First-principles data

compound & symmetry & method & result \\
\hline
Zn$_6$Au$_2$Pt & Fmmm & DFT (r2SCAN) & interband ε2 (3 eV) 13; interband ε2 (5 eV) 5.6 \\
Au$_2$CaGe$_2$ & I4/mmm & DFT (r2SCAN) & nearest neighbours (Ge–Ge) 2.43 Å; nearest neighbours (Au–Ge) 2.61 Å; nearest neighbours (Ca–Ge) 3.37 Å \\
Ca2Pd3ZnAs4 & P-4m2 & hybrid DFT (HSE06) & calculated band gap 0.0 eV \\
AgNiLa$_2$C & P4/mmm & DFT (r2SCAN) & calculated band gap 0.0 eV \\
TaBiCa$_2$O$_6$ & P2$_1$/m & DFT (r2SCAN) & field gradient Vzz (Bi) -39.5 ×10²¹ V/m²; field gradient's asymmetry (Bi) 0.29; quadrupole coupling size (Bi) 403 MHz; highest NQR line (Bi) 66.7 MHz; field gradient Vzz (Ta) 34.0 ×10²¹ V/m²; field gradient's asymmetry (Ta) 0.10 \\
Na$_5$B$_2$P$_3$O$_{13}$ & P2$_1$ & DFT (r2SCAN) & electron density of states mass 0.54 m_e; effective density of conduction states at 300 K 1e+19 per cm³; distance to the next conduction band 1.08 eV; hole mass 25 m_e; hole density of states mass 13 m_e; effective density of valence states at 300 K 1.2e+21 per cm³ \\
NiZnSrF$_6$ & P-31c & r2SCAN+U & mean Bader charge (Sr) 1.76 e; mean Bader charge (Zn) 1.51 e; mean Bader charge (Ni) 1.49 e; mean Bader charge (F) -0.79 e \\
Sn$_7$CoLa$_3$ & Amm2 & DFT (r2SCAN) & mean Bader basin volume (La) 23.8 Å³; mean Bader basin volume (Co) 16.2 Å³; mean Bader basin volume (Sn) 29.5 Å³ \\
PdY$_3$Te$_2$ & C2/m & r2SCAN+rVV10 & volume 28 Å³/atom \\
Zr4AuC3 & P63/mmc & DFT (r2SCAN) & interband ε2 (0.5 eV) 45; interband ε2 (0.75 eV) 37; interband ε2 (1 eV) 30; interband ε2 (1.25 eV) 32; interband ε2 (1.5 eV) 19; interband ε2 (2 eV) 17 \\
PuRb$_2$F$_7$ & C2/c & r2SCAN+U & nearest neighbours (Pu–F) 2.13 Å; nearest neighbours (Rb–F) 2.79 Å \\
Ag1 Cu1 F6 Hg1 & P42nm, tetragonal & DFT (r2SCAN) & magnetisation 0.18 T \\
Cu2HfAl & P63/mmc & DFT (r2SCAN) & quadrupole coupling size (Hf) 675 MHz; highest NQR line (Hf) 145 MHz; field gradient Vzz (Al) 2.67 ×10²¹ V/m²; field gradient's asymmetry (Al) 0.00; quadrupole coupling size (Al) 9.47 MHz; highest NQR line (Al) 2.84 MHz \\
Ta$_2$BaO$_6$ & Pmma & DFT (r2SCAN) & mean Bader charge (Ba) 1.69 e; mean Bader charge (Ta) 3.05 e; mean Bader charge (O) -1.30 e \\
BiNi2FeO6 & R3 & r2SCAN+U & field gradient Vzz (Bi) 9.24 ×10²¹ V/m²; field gradient's asymmetry (Bi) 0.00; quadrupole coupling size (Bi) 94.3 MHz; highest NQR line (Bi) 15.7 MHz; field gradient Vzz (Fe) 2.44 ×10²¹ V/m²; field gradient's asymmetry (Fe) 0.00 \\
PtBa$_8$As$_2$ & C2/m & DFT (r2SCAN) & states at Fermi level with spin-orbit coupling 0.68 per eV per atom \\
ordered CuSe$_{0.5}$S$_{0.5}$ & P-4m2 & DFT (r2SCAN) & states at the Fermi level per eV per atom of its element (Cu 3d) 0.60; states at the Fermi level per eV per atom of its element (Se 4p) 1.09; states at the Fermi level per eV per atom of its element (S 3p) 0.85 \\
CuMgTiP$_3$O$_{12}$ & R3c & DFT (r2SCAN) & volume 12 Å³/atom \\
PtPd$_5$ & C2/m & DFT (r2SCAN) & mean spins with what they induce (Pt) 0.48 μB \\
K$_2$Co(CO$_3$)$_2$·4H$_2$O & P2$_1$/c & r2SCAN+U+rVV10 & gap slope with pressure 21.4 meV/GPa; calculated gap slope with log volume -0.63 eV; calculated least direct gap slope with log volume 0.51 eV; log moment slope with log volume -0.01; hydrostatic bulk modulus 29.4 GPa \\
Pt$_2$MgYGe$_2$ & P-3m1 & DFT (r2SCAN) & resistivity times mean free path along worst axis 19.3 ×10⁻¹⁶ Ω m² \\
Nb5Al4 & P63/mcm & DFT (r2SCAN) & plasma frequency 2.65 eV; rms Fermi velocity 3.00 ×10⁵ m/s; resistivity times mean free path 22.3 ×10⁻¹⁶ Ω m²; lowest plasma frequency 2.53 eV; highest plasma frequency 2.89 eV; resistivity times mean free path along best axis 19.7 ×10⁻¹⁶ Ω m² \\
CrPd3Pt12 & P4/mmm & DFT (r2SCAN) & calculated band gap with spin-orbit coupling 0.00 eV \\
VRb$_2$Cl$_4$F & P4/mmm & r2SCAN+U+rVV10 & largest spin moment within a sphere 1.55 μB \\